Simulation summary

crystal & space group & system & functional & remark & result \\
\hline
orthorhombic platinum silicide & Pnma & under uniaxial strain of -1% in the [010] direction & MACE-MPA-0 (machine-learned potential) & - & energy relative to the unstrained cell 0.702 meV/atom; uniaxial stress, positive in tension -1.472 GPa \\
Tl$_{2}$SeBr$_{6}$ & Fm-3m & - & DFT-LDA & doubtful: it includes the strain energy of another functional's geometry & energy of formation -0.7 eV/atom \\
ordered Zr$_{0.5}$Ti$_{0.5}$O$_{2}$ & P2$_{1}$/m & - & SCAN & - & hole mass (harmonic mean over directions) 2.056 m_e \\
Ge2InGaTe5 & P3m1 & +2% biaxial strain in the (0001) plane, other dimensions held & rev-vdW-DF2 & doubtful: the k-mesh, or the interpolation on it, may be too coarse & density of states within about 0.2 eV of the Fermi level 0.335 states/eV per atom \\